Formula & Space group & System & Theory & Near-Fermi-level density of states (DOS, window half-width ≈ 0.4 eV) [states/eV per atom] \\
\hline
tetragonal Sc8BiSb5 & I-4 & Sn_Sb center (site 1 of 2), sublattice concentration 1/10 & MS2 & 0.928 \\